First-principles data

Formula; Symmetry; Case; Theory; Result
ordered PdSi0.5Ge0.5; Pmc21; superlattice with 1/1 periodicity; GGA-PBEsol; "D_calc 8.553 g/cm³; mean nearest-neighbour (NN) spacing 2.453 Å; lattice parameter a 3.519 Å; unit-cell parameter b 6.154 Å; cell length c 5.623 Å; average nearest-neighbor distance around Ge (CN = 8) 2.620 Å"
CoGe2Ni2PdSi2; Pm; superlattice with 1/1 periodicity; GGA-PBEsol; "D_calc 7.713 g/cm³; mean nearest-neighbour (NN) spacing 2.321 Å; lattice parameter a 5.336 Å; unit-cell parameter b 3.328 Å; cell length c 5.870 Å; conventional unit-cell parameter β 90.36 °"